Calculated properties

Task: estimate the GGA-PBE result for Ge1 Mg4 N8 Si1 Sn2 (space group P1) (remark: doubtful: it includes the strain energy of another functional's geometry).
Answer: energy of mixing from Mg2SnSiN4 and Mg2SnGeN4 in the Pc structure 1.020 meV/atom